First-principles data

formula & system & functional & remark & result \\
\hline
p(2×2)-reconstructed Si(100) slab (initially adsorbate-free, tilted dimers) with HBr added at an areal density of 0.8 nm⁻² & recoil ejection of Br from the surface, kick along the outward normal to the Br atom, which has 1 Br-Si bond to the surface and is outermost, 1.18 nm² cell at 0 K, one trajectory after a recoil of 4.988 eV & r2SCAN molecular dynamics & - & normal component of the Br kinetic energy after 16.19 fs 4.16 eV; normal component of the Br kinetic energy after 33.79 fs 3.03 eV; normal component of the Br kinetic energy after 53.59 fs 2.07 eV; normal component of the Br kinetic energy after 77.79 fs 1.33 eV; normal component of the Br kinetic energy after 106.39 fs 0.95 eV; normal component of the Br kinetic energy after 141.59 fs 0.75 eV \\
initially bare monoclinic HfO2(-111), then modified (O replaced by 2 Br: 0.8 per nm²) & recoil ejection of Br from the surface, kick along the outward normal to the Br atom, which has 2 Br-Hf bonds to the surface and lies 0.20 Å below the highest atom, 1.31 nm² cell at 0 K, one trajectory after a recoil of 5.881 eV & r2SCAN molecular dynamics & the fragment may still share charge with the slab where its flight was stopped & normal component of the Br kinetic energy after 129.37 fs 1.62 eV \\